Simulation summary

r2SCAN+rVV10 gives NaLi₂PuBr₆ (R3) a Li–Br nearest-neighbor distance of 2.67 Å, a Pu–Br nearest-neighbor distance of 2.87 Å and a Na–Br nearest-neighbor distance of 2.88 Å.

DFT-r2SCAN predicts that BaMg₂ (P6₃/mmc) has a real part ε1 of the complex permittivity for 633 nm light of -9.3 and an ε2 at 633 nm of 9.3.

r2SCAN+U gives Ba₂FeInO₅ (Cmc2₁) an average QTAIM atomic volume of Ba of 22.8 Å3, an average QTAIM atomic volume of Fe of 9.7 Å3, an average QTAIM atomic volume of In of 12.6 Å3 and an average QTAIM atomic volume of O of 15.1 Å3.

r2SCAN+rVV10 gives the 151Eu Mössbauer spectrum of Cs2SrEuSb2 (P-4m2) an isomeric shift of Eu referred to EuF₃ of -10.1 mm/s, a europium nuclear quadrupole coupling e²Qq of 8.29 mm/s, a main component Vzz of the EFG tensor at Eu of 6.60 ×10²¹ V/m² and a Eu-site field-gradient asymmetry parameter of 0.00.

DFT-r2SCAN predicts that PdGeSb (P21/c) has a Pd 4d partial density of states at the Fermi level per eV per Pd atom of 0.054, a Ge 4s partial density of states at the Fermi level per eV per Ge atom of 0.026, a Ge 4p partial density of states at the Fermi level per eV per Ge atom of 0.10, a Sb 5s partial density of states at the Fermi level per eV per Sb atom of 0.015 and a Sb 5p partial density of states at the Fermi level per eV per Sb atom of 0.16.

DFT-r2SCAN gives TbTmCF₂ (P3m1) a Tm–F nearest-neighbor distance of 2.33 Å, a Tb–F nearest-neighbor distance of 2.40 Å and a Tm–C nearest-neighbor distance of 2.49 Å.

DFT-HSE06 gives K4Au2BiSb (Amm2) a calculated E_gap of 1.5 eV.

r2SCAN+rVV10 gives CsRbAgBi (Ama2) a m*h,a of 2.0 m_0, a hole effective mass along the b axis of 3.2 m_0 and a hole effective mass along [001] of 6.5 m_0.

DFT-r2SCAN gives Ni₉Zn₂Sn (P4/mmm) a main component Vzz of the EFG tensor at Zn of 0.27 ×10²¹ V/m², a Zn-site field-gradient asymmetry parameter of 0.00, a magnitude of CQ(Zn) of 0.804 MHz, a highest ν_NQR(Zn) of 0.241 MHz, a main component Vzz of the EFG tensor at Sn of 0.91 ×10²¹ V/m² and a Sn-site field-gradient asymmetry parameter of 0.00.

DFT-r2SCAN predicts that Y₃Ni₄Ge₄ (Immm) has a mean ε2 over 800–2500 nm (interband only, no Drude term) of 23.

r2SCAN+rVV10 gives K2SBr6 (Fm-3m) a per-atom electron population of the occupied K(3p) states of 6.0, a mean energy of the filled potassium 3p states measured from the valence band edge of -12.37 eV, a per-atom electron population of the occupied S(3p) states of 3.4, a per-atom electron population of the occupied Br(4p) states of 5.3 and a mean energy of the filled bromine 4p states measured from the valence band edge of -1.51 eV.

r2SCAN+U predicts that Sr₄CrTaO₈ (Cmmm) has a CBM effective mass of 1.50 m_0.

DFT-r2SCAN predicts that Nb2MoRu (Fm-3m) has a modulus of elasticity in shear of 108 GPa, a Young's modulus (Y) of 282 GPa, a transverse contraction ratio of 0.30, a density of 9.82 g/cc, a bulk modulus B of 241 GPa and an elastic anisotropy index Aᵁ of 0.55.

DFT-r2SCAN gives Mg₃ZrPt₄ (P4/mmm) a density of states at the Fermi energy including spin-orbit interaction of 0.34 per eV per atom and a SOC-corrected cohesive energy of 4.82 eV per atom.

DFT-r2SCAN gives TiNi5Ge (P4/mmm) a per-atom electron population of the occupied Ge(4p) states of 3.3 and a barycentre of the filled part of the Ge 4p band referenced to the Fermi energy of -4.52 eV.

DFT-r2SCAN gives Ca₂Mg₆Ge₃ (P-62m) a L* (CIELAB colour) of 77, an a* value of -3, a b* coordinate in CIELAB colour space of -2 and a CIELAB chroma C* of 3.